DFT results

HSE06 predicts that the (110) face of ScZrZn2 (space group P4/mmm) (11.5 Å thick film) (remark: doubtful: it includes the strain energy of another functional's geometry) has a surface energy σ of 1.59 J m-2.

LDA gives the (100) face of RuFeSi (space group Cmcm) (5.7 Å thick film) (remark: doubtful: it includes the strain energy of another functional's geometry) a surface energy σ of 2.93 J m-2.

HSE06 predicts that the (001) face of CaSnS2 (space group P4/nmm) (11.4 Å thick film) has a surface energy σ of 0.09 J m-2.

r²SCAN predicts that the (11-20) face of CsKCd2P2 (space group P-3m1) (8.8 Å thick film) has a surface energy σ of 0.46 J m-2.

MS-B86bl gives the (001) surface of Ag2Te3 (space group Immm) (5.0 Å film) (remark: doubtful: it includes the strain energy of another functional's geometry) a surface energy σ of 0.20 J m-2.

r2SCAN+D3(BJ) predicts that the (100) surface of CaMgSb2 (space group Pmmn) (8.7 Å film) (remark: doubtful: it includes the strain energy of another functional's geometry) has a surface energy σ of 0.82 J m-2.

PET-OMat-S (machine-learned potential) predicts that the (110) face of BaPdIn (space group C2/m) (8.8 Å thick film) has a surface energy σ of 0.66 J m-2.

PET-OMat-S (machine-learned potential) gives the (11-20) face of Co7Ni2 (space group P-31m) (8.5 Å thick film) a surface energy σ of 2.48 J m-2.

GGA-PBEsol gives the (11-20) face of LaNbSi3 (space group P6_3/mmc) (9.3 Å thick film) a surface energy σ of 1.81 J m-2.

r²SCAN predicts that the (110) surface of CrNi4 (space group I4/m) (11.7 Å film) has a surface energy σ of 2.91 J m-2.

LDA gives the (100) surface of Mg4PdAl (space group I422) (13.4 Å film) (remark: doubtful: it includes the strain energy of another functional's geometry) a surface energy σ of 1.00 J m-2.

LDA gives the (11-20) face of Al2PAs (space group P-6m2) (10.9 Å thick film) (remark: doubtful: it includes the strain energy of another functional's geometry) a surface energy σ of 1.07 J m-2.